Computed values

Formula; Symmetry; System; Functional; Remark; Result
β-Si3N4; P63/m; C on N's site, charge +1, on the N site with 3 Si at 1.73 Å; r²SCAN; such values missed their lab check; "initial-state N 1s binding-energy shift from the perfect crystal (one atom 1.7 Å from the defect's centre) 3.25 eV; initial-state N 1s binding-energy shift from the perfect crystal (mean over 3 atoms 2.7 Å from the defect's centre) 0.36 eV; initial-state N 1s binding-energy shift from the perfect crystal (mean over 3 atoms 2.9 Å from the defect's centre) 0.39 eV; initial-state N 1s binding-energy shift from the perfect crystal (mean over 2 atoms 3.2 Å from the defect's centre) 0.60 eV; initial-state N 1s binding-energy shift from the perfect crystal (one atom 3.4 Å from the defect's centre) 0.67 eV; initial-state N 1s binding-energy shift from the perfect crystal (mean over 3 atoms 4.4 Å from the defect's centre) 0.73 eV"
wurtzite GaN; P63mc; F on N's site next to Sn on Ga's site, charge +1; r²SCAN; such values missed their lab check; "initial-state N 1s binding-energy shift from the perfect crystal (one atom 3.1 Å from the defect's centre, the 3rd highest in value of 3 sorts there) 0.26 eV; initial-state N 1s binding-energy shift from the perfect crystal (mean over 2 atoms 3.1 Å from the defect's centre, the 2nd highest in value of 3 sorts there) 0.34 eV; initial-state N 1s binding-energy shift from the perfect crystal (one atom 3.1 Å from the defect's centre, the highest in value of 3 sorts there) 0.68 eV; initial-state N 1s binding-energy shift from the perfect crystal (mean over 4 atoms 3.2 Å from the defect's centre) 0.62 eV; initial-state N 1s binding-energy shift from the perfect crystal (mean over 2 atoms 3.4 Å from the defect's centre) 0.43 eV; initial-state N 1s binding-energy shift from the perfect crystal (mean over 2 atoms 3.5 Å from the defect's centre) 0.34 eV"